Formula  Symmetry  Case  Theory  Remark  Result
monoclinic hafnium oxide  #14  Mg_{Hf}–Zr_{Hf}, charge -2, atom: O with 1 Zr at 1.99 Å, 1 Hf at 2.07 Å and 1 Mg at 2.07 Å, 2.0 Å from the defect  r2SCAN ΔSCF  such values missed their lab check  ΔEB(O 1s) relative to the same site in the perfect lattice -0.93 eV; O 1s core-level shift with respect to the site-averaged pristine bulk value -1.18 eV; O 1s initial-state CLS vs. the equivalent site in defect-free bulk -0.89 eV; ΔEB(O 1s) due to final-state effects (vs. the same site in the pristine host) -0.04 eV
amorphous ternary oxide containing gallium and zinc in a mole ratio of 1 to 5  -  O atom (neighbours Zn at 1.90 Å (which has 4 O), Zn at 1.92 Å (5 O), Zn at 1.96 Å (4 O); 2.74 Å from the defect) at an O vacancy holding two H (charge 0; as two H on metals; the missing O was bonded to 1 Ga and 3 Zn; nearest metals Ga at 1.6 Å, Zn at 2.1 Å, Zn at 2.2 Å, Zn at 3.0 Å and Zn at 3.5 Å)  LAK ΔSCF on r2SCAN geometries  not checked against measurements; a learned potential made the glass; includes a lasting rearrangement of the glass  O 1s binding energy relative to the average for oxygen in the defect-free film -0.95 eV
uncovered (111) face of iridium  -  O atom (bonded to C; O-C 1.14 Å; one of 2 alike) of intact adsorbed dicobalt hexacarbonyl tert-butylacetylene, surface coverage 0.63 nm⁻²  RPBE ΔSCF on r2SCAN+rVV10 geometries  not checked against measurements; partly dissociated, with a bond stretched by over 18%; at best metastable, as a reacted form is lower; a charge-transfer final state, so the main line may lie higher  ΔEB(O 1s) + Φ(adsorbate-free surface), relative to gaseous Co2(CO)6(HC≡CtBu), O bonded to C -1.70 eV
amorphous ZrO2 on amorphous Al2O3  -  O atom (bonded to 3 Zr at 2.00 to 2.10 Å; 2.5 Å from the defect's centre; 1.5 Å into the amorphous ZrO2 from the interface) at an O vacancy (charge 0; 1.9 Å into the amorphous ZrO2 from the interface) in a stack  HSE06 ΔSCF  atoms' shifts narrowly missed their lab check; one small model of the interface  XPS binding-energy shift of O 1s from the same atom's defect-free value -0.07 eV